| crystal | symmetry | theory | result |
|---|---|---|---|
| Mn<sub>3</sub>MgSe<sub>4</sub> | Pmn2<sub>1</sub> | r2SCAN+rVV10 shifted to the HSE06 gap | index of refraction for a-polarized light (589 nm) 2.44; refractive index along the b axis at 589 nm 2.46; refractive index n<sub>c</sub> at 589 nm 2.46 |
| K2CeBiSe4 | P2/m | r2SCAN+rVV10 | calculated bandgap energy 0.71 eV |
| BaZrAs<sub>2</sub>O<sub>8</sub> | C2/m | GW (G0W0@r2SCAN) | calculated E<sub>g</sub>^dir 6.96 eV; QP weight at the VBM 0.77; quasiparticle residue at the bottom of the conduction band 0.82; calculated band gap with SOC 6.96 eV; calculated spin-orbit-corrected direct band-gap energy 6.96 eV |
| orthorhombic BrO2STl | Pmmn, No. 59 | r2SCAN+rVV10 | absolute value of the nuclear quadrupole coupling constant of oxygen 5.92 MHz; highest-frequency O NQR line 1.72 MHz |